Simulation summary

Crystal & System & Theory & Remark & FWHM at 300 K of the luminescence from hole capture by a centre of charge -1 [eV] \\
\hline
3C-silicon carbide & Y incorporated on the Si sublattice (YSi) & r2SCAN with HSE06 band edges & further charges may be stable & 0.35 \\